Computed values

crystal & symmetry & system & method & remark & result \\
\hline
Zn3SSe2 & Cm & - & r2SCAN meta-GGA & - & unit cell dimension a 14.62 angstrom; unit-cell parameter b 3.935 angstrom; unit-cell parameter c 9.391 angstrom \\
K$_3$NbO$_2$S$_2$ (1 1 0) & Fmm2, orthorhombic & film 17.2 angstroms in thickness & HISS & - & theoretical direct gap E$_g$,dir 4.258 eV \\
Na$_3$Cu$_2$SbO$_6$ & C2/m, monoclinic & - & r2SCAN meta-GGA & not the ground state & max. atomic spin moment m$_s$ 0.668 μ_B \\
Hf$_3$SnS$_8$ & P2/m, monoclinic & niobium replacing hafnium (Nb$_{\mathrm{Hf}}$) (site 1 of 2), site fraction 1/6 & rVV10 & doubtful & net spin magnetisation per cell 0.103 μ_B; max. atomic spin moment m$_s$ 0.033 μ_B \\
Ga$_3$Al$_4$As$_7$ & R3, rhombohedral & neutral arsenic-on-aluminum antisite defect (As$_{\mathrm{Al}}$) (site 2 of 2), 28-atom cell, μ$_i$ = μ$_i$(pure element) & MS0 & doubtful: it includes the strain energy of another functional's geometry & formation energy E$_f$ 2.8 eV \\
ZrPd$_4$Zn$_5$ & P4/mmm, tetragonal & - & DFT-LDA & - & DOS near E$_F$ (about ±0.4 eV) 0.433 states/eV per atom \\
Zr$_3$TaAl$_2$C$_2$ & Cm, monoclinic & - & HSE06 hybrid DFT & doubtful: it includes the strain energy of another functional's geometry & enthalpy of formation -0.8 eV/atom \\
VMn2Co & Fm-3m & (110) surface, 6.0 Å film & DFT (PBEsol) & doubtful & DOS near E$_F$ (about ±0.2 eV) 1.167 states/eV per atom; spin polarisation in the vicinity of the Fermi level -7.53 %; max. atomic spin moment m$_s$ 2.596 μ_B \\